Computed values

Compound, Case, Method, Length of the new silicon–chlorine bond in the reaction product [Å]
β-Si3N4(0001) with surface group densities of 6.0 nm⁻² for NH2 and 6.0 nm⁻² for NH, "etch step (*N)2(*NH)Si(CF3) + HCl(g) → (*N)2(*NH)SiCl + CHF3(g) (HCl replacing CF3), in-plane cell area of 1.50 nm²", r²SCAN+rVV10, 2.10